We ran GW (G0W0 from HSE06) on BiMg2GaO6 [R3, no. 146] (start: HSE06) and found that its theoretical band gap Eg is 3.6 eV.
We ran r2SCANh on AgCuZnSiTe4 [Pc, no. 7] and found that its net magnetization is 0.0 Bohr magnetons per atom.
When 1T-zirconium(IV) selenide is calculated with r2SCAN+rVV10, the V/N is 26 Å3/atom.
When ZrN [P63/mmc] is calculated with r2SCAN, the formation enthalpy is -1.9 eV per atom. Measurements on ZrN (Fm-3m) find a formation enthalpy of -365.3 kJ/mol, or -1.8928 eV/atom (298.15 K).
We ran HSE06 on Ga4N3 [C2/m, no. 12] and found that its theoretical smallest valence-to-conduction band separation at the same k-point is 1.84 eV, its mass per unit volume is 6.33 g cm⁻³ and its energy relative to the most stable decomposition products is 392 meV/atom.
When Sr3PbSeS3 [P4/nmm, no. 129] is calculated with r2SCAN+rVV10, the mass per unit volume is 4.83 g cm⁻³, the energy relative to the most stable decomposition products is 10 meV/atom and the E_coh is 4.63 eV per atom.
When Cs2KBa2W2O8(AsO4) [P-1, no. 2] is calculated with r2SCAN0 (remark: without LO-TO splitting), the highest optical phonon frequency at Γ is 987 cm⁻¹.
We ran an independent-particle absorption spectrum (r2SCAN, shifted to HSE06's gap) on Lu2Cu4O5 [P21/m] and found that its theoretical absorption onset relative to the band gap is 0.75 eV, its birefringence at 589 nm is 0.071 and its real part of the complex refractive index at 589 nm is 2.36.
When Fe2RuTe6 [P-31m, no. 162] (temperature: 300) is calculated with r2SCAN, the phonon thermal conductivity along the c axis at room temperature from r2SCAN Boltzmann transport calculations is 11.86 W/(m·K) and the lattice thermal conductivity enhancement on isotopic purification at room temperature (r2SCAN) is 7.4 %.
When Mn2Ga2S5 [P-3m1] is calculated with r2SCAN+rVV10, the bulk modulus is 47 GPa.
When TaCuSi [P-62m, no. 189] is calculated with r2SCAN, the V/N is 14 Å3/atom.
When Sr2LaCu3O7 [Pmmm, no. 47] is calculated with r2SCAN, the theoretical band gap Eg is 0.0 eV.
We ran r2SCAN on the (100) surface of Zr5Cu4 [I4/mmm] and found that its WF is 4.0 eV.
We ran r2SCAN on FeCoNi2 [P4/mmm] and found that its net magnetization is 1.5 Bohr magnetons per atom.
When Hf3Al4C6 [R-3m, no. 166] is calculated with r2SCAN, for the best-conducting or the mean polarisation (remark: above a zero of ε1 at 0.84 eV that is too damped to count), the ħω_p of the lowest plasmon (most conductive polarisation or polarisation average) is 20.74 eV.
When cinnabar-type mercury(II) telluride is calculated with r2SCAN+D4, the mass per unit volume is 8.66 g cm⁻³. Experiment gives HgTe (zincblende, F-43m) a density of 8.08 g/cm³.